Simulation summary

With DFT-r2SCAN, we obtain for Ti₃BO (Cmcm) a density of 4.90 g/cm³, an energy above competing phases of 72 meV/atom, a cohesive energy of 6.11 eV/atom and a states at Fermi level of 0.43 per eV per atom.

Calculations on the (211) facet of Mg₃ZnS₄ (P4̄3m) with DFT-r2SCAN yield a surface energy of 0.89 J/m2.

With r2SCAN+U+rVV10, we obtain for Cu5TaO6 (C2/c) a largest atomic moment of 0.68 μB, a magnetisation of 0.00 T and a lead of parallel spins over the best other order of -1.4 meV per magnetic atom.

With DFT-r2SCAN, we obtain for AgZn6AlTe2S6 (Pmn21) a density of 4.58 g/cm³, an energy above competing phases of 48 meV/atom and a cohesive energy of 3.16 eV/atom.

With DFT-r2SCAN, we obtain for Sc₂PtGe₆ (Cmmm) (elements: metals) an energy of the cheapest swap of two unlike atoms of 1.26 eV.

Calculations on Mn2TiSi4O12 (P-1) (compare: mixture) with RPBE against the same mixture relaxed again yield an energy in RPBE above the mixture of its competing phases of 52 meV per atom.

With DFT-HSE06, we obtain for Cu₂Si₂O₅ (Ccc2) a formation energy of -2.07 eV/atom.

Calculations on SiO₂ (Ibam) with DFT-r2SCAN yield a net magnetic moment of 0.00 μB/atom.